At the HSE level, the (11-20) surface plane of Ni3Si4 in R-3m, No. 166 (3.6 Å film) (remark: doubtful) shows a density of states within about 0.2 eV of the Fermi energy of 0.254 states/eV per atom.
According to AM05, the (110) surface plane of RhPSe in P213, No. 198 (8.2 Å film) has an E_vac − E_VBM of 4.4 eV.